Q: What does r2SCAN+rVV10 give for the band of the O-H stretch of OH bonded to Si (one mode per cell) at the reacting site before the step In-O-H* + HfCl4 → In-O-HfCl3* + HCl (earlier: InMe3 binds at O-H and loses Me as CH4, then H2O replaces the grafted group's Me with OH, releasing CH4 (twice)) on α-cristobalite SiO2(101) with 4.9 single silanols per nm² (1.6 nm² cell) (remark: not checked against measurements)?
A: The absolute IR intensity A per cell (E-field perpendicular to the surface) is 4.3 km/mol.